DFT results

r2SCAN ΔSCF gives a Ga atom (neighbours O at 1.82, 1.83, 1.87 and 1.89 Å; nearest metal In at 3.01 Å; 2.6 Å from the defect) at interstitial H (charge +1; as a hydroxyl; nearest metals Zn at 2.4 Å, Zn at 2.5 Å, Zn at 2.6 Å, Ga at 2.6 Å and In at 2.6 Å) in amorphous InGaZnO4 generated with a cooling rate of 270 K/ps (remark: not checked against measurements; a learned potential made the glass; without the cell's charged background, about 0.2 eV higher per unit of positive charge) a Ga 2p core-level shift (CLS) from the mean Ga binding energy in the pristine film of -0.08 eV.
HSE06 ΔSCF predicts that a Ga atom (bonded to 4 O at 1.86 to 1.93 Å; 2.0 Å from the defect's centre; 0.9 Å into the amorphous Al2O3 from the interface) at an O vacancy with added 2 H (charge +2; 0.9 Å into the amorphous InGa3Zn2O8 from the interface) in a stack of a-Al2O3/a-InGa3Zn2O8 stack (remark: atoms' shifts narrowly missed their lab check; one small model of the interface; includes a wider rearrangement of the stack; includes this model's interface dipole) has a Ga 2p chemical shift from the average binding energy in the bulk-like region of the amorphous InGa3Zn2O8 in the absence of the defect of 0.67 eV.
r2SCAN ΔSCF predicts that a Ga atom (neighbours O at 1.84, 1.84 and 1.90 Å; H at 1.58 Å; nearest metal In at 3.00 Å; 1.58 Å from the defect) at an O vacancy holding one H (charge -1; as H on metal; the missing O was bonded to 2 In and 1 Ga; nearest metals In at 1.4 Å, In at 1.8 Å, Ga at 2.3 Å, Zn at 3.4 Å and Zn at 3.4 Å) in a-InGaZnO (In:Ga:Zn = 1:3:2) (remark: not checked against measurements; a learned potential made the glass; metals trap two of the electrons, and in HSE06 such forms are almost never as stable as charge +1; without the cell's charged background, about 0.2 eV higher per unit of positive charge) has a Ga 2p core-level shift (CLS) from the mean Ga binding energy in the pristine film of -0.38 eV.
LAK ΔSCF on r2SCAN geometries gives a Ga atom (neighbours O at 1.82, 1.83, 1.84 and 1.85 Å; nearest metal Ga at 2.99 Å; 3.81 Å from the defect) at interstitial H (charge +1; as a hydroxyl; nearest metals Zn at 2.3 Å, Zn at 2.6 Å, Zn at 2.6 Å, In at 2.7 Å and In at 2.8 Å) in a-InGaZnO (In:Ga:Zn = 1:1:2) (remark: not checked against measurements; a learned potential made the glass; without the cell's charged background, about 0.2 eV higher per unit of positive charge) a Ga 2p core-level shift (CLS) from the mean Ga binding energy in the pristine film of -0.29 eV.
LAK ΔSCF on r2SCAN geometries gives the nearest metal to an H on metal at an O vacancy holding one H (charge -1; with two electrons trapped on metals) in amorphous In-Ga oxide (In:Ga = 1:1) (remark: not checked against measurements; a learned potential made the glass; without the cell's charged background, about 0.2 eV higher per unit of positive charge; some sites may ionize in a larger cell; most sites are probably less stable than at charge +1) an average Ga 2p binding energy shift for 7 sites occupied by Ga, with respect to the Ga average in the defect-free film of -0.10 eV, a minimum Ga 2p core-level binding-energy shift over 7 Ga sites (relative to the Ga mean in the defect-free film) of -0.39 eV and a ΔBE(Ga 2p) relative to the Ga mean in the defect-free film (max of 7 Ga sites) of 0.14 eV.
r2SCAN ΔSCF gives As incorporated on the N sublattice adjacent to the N vacancy in gallium nitride (charge +3, atom: Ga with 2 N at 1.86 Å and 1 As at 2.24 Å, 2.2 Å from the defect) (remark: such values missed their lab check, which had only other elements) a binding-energy shift of the Ga 2p photoemission peak from its position in the defect-free material of 1.70 eV, an initial-state component of the gallium 2p XPS chemical shift, referenced to the defect-free host of 2.14 eV and a core-hole screening component of the gallium 2p XPS chemical shift vs. the defect-free crystal of -0.44 eV.
LAK ΔSCF on r2SCAN geometries predicts that a Ga atom (neighbours O at 1.82, 1.88 and 1.94 Å; H at 1.58 Å; nearest metal Zn at 2.88 Å; 1.58 Å from the defect) at interstitial H (charge -1; as H on metal; nearest metals Ga at 1.6 Å, Ga at 1.9 Å, Ga at 2.6 Å, Zn at 2.7 Å and Zn at 3.2 Å) in amorphous Ga-Zn oxide (Ga:Zn = 2:1) (remark: not checked against measurements; a learned potential made the glass; usually not the lowest form at this charge; without the cell's charged background, about 0.2 eV higher per unit of positive charge) has a Ga 2p core-level shift (CLS) from the mean Ga binding energy in the pristine film of 0.22 eV.
LAK ΔSCF on r2SCAN geometries predicts that a Ga atom (neighbours O at 1.86, 1.89, 1.93, 1.96 and 2.00 Å; nearest metal Ga at 2.86 Å; 3.91 Å from the defect) at interstitial H (charge +1; as a hydroxyl; nearest metals Ga at 2.2 Å, Ga at 2.3 Å, Ga at 2.6 Å, Ga at 2.9 Å and Ga at 2.9 Å) in Ga2O3 (amorphous) (remark: not checked against measurements; a learned potential made the glass; includes a lasting rearrangement of the glass; without the cell's charged background, about 0.2 eV higher per unit of positive charge) has a Ga 2p core-level shift (CLS) from the mean Ga binding energy in the pristine film of -0.17 eV.
HSE06 ΔSCF on r2SCAN geometries gives a vacancy of As next to a vacancy of Ga in zinc-blende GaAs (F-43m) (charge 0, atom: Ga with 3 As at 2.39 to 2.40 Å, 3.0 Å from the defect) (remark: such values missed their lab check, which had only other elements; one k-point can split like atoms by about 0.3 eV) a binding-energy shift of the Ga 2p photoemission peak from its position in the defect-free material of 0.72 eV.
r2SCAN ΔSCF on HSE06 geometries predicts that a Ga atom (bonded to 2 N at 1.84 to 1.85 Å and 1 O at 1.92 Å; 1.9 Å from the defect's centre; 1.5 Å into the Al0.25Ga0.75N from the interface at the Ga face (0001) of Al0.25Ga0.75N) at an N vacancy (charge +3; 1.5 Å into the Al0.25Ga0.75N from the interface at the Ga face (0001) of Al0.25Ga0.75N) in a stack of Al2O3 on Al0.25Ga0.75N(0001) (remark: atoms' shifts narrowly missed their lab check; one small model of the interface; the glass has partly ordered; includes a wider rearrangement of the stack; atoms move off their sites; not converged with the cell's size) has a Ga 2p CLS vs. the mean BE in the defect-free Al0.25Ga0.75N interior of 2.28 eV.
LAK ΔSCF on r2SCAN geometries gives a Ga atom (neighbours O at 1.86, 1.87, 1.89, 2.07 and 2.21 Å; nearest metal Ga at 2.72 Å; 3.47 Å from the defect) at interstitial H (charge +1; as a hydroxyl; nearest metals Ga at 2.3 Å, Ga at 2.6 Å, Ga at 2.6 Å, Ga at 2.7 Å and Ga at 2.9 Å) in In-Ga-O in the amorphous phase (In:Ga at. ratio 1:5) (remark: not checked against measurements; a learned potential made the glass; without the cell's charged background, about 0.2 eV higher per unit of positive charge) a Ga 2p core-level shift (CLS) from the mean Ga binding energy in the pristine film of 0.73 eV.
HSE06 ΔSCF on r2SCAN geometries gives a Ga atom (neighbours O at 1.83, 1.84, 1.84 and 1.92 Å; nearest metal Zn at 2.74 Å) in Ga-Zn-O in the amorphous phase (Ga:Zn at. ratio 1:1) (defect-free, melt-quenched sample 2) (remark: not checked against measurements; a learned potential made the glass) a Ga 2p core-level shift (CLS) from the mean Ga binding energy in the pristine film of 0.04 eV.
r2SCAN ΔSCF predicts that a Ga atom (neighbours O at 1.85, 1.89, 1.92, 1.95 and 2.28 Å; nearest metal Zn at 3.05 Å) in a-InGaZnO (In:Ga:Zn = 2:1:1) (defect-free, melt-quenched sample 4) (remark: not checked against measurements; a learned potential made the glass) has a Ga 2p core-level shift (CLS) from the mean Ga binding energy in the pristine film of 0.20 eV.